First-principles data

Q: What does DFT (PBEsol) give for intermetallic LaPdPt₄ in Cmmm, orthorhombic?
A: The density of states within about 0.4 eV of the Fermi level is 0.683 states/eV per atom and the energy of mixing from LaPd5 and LaPt5 in the P6/mmm structure is 4.339 meV/atom.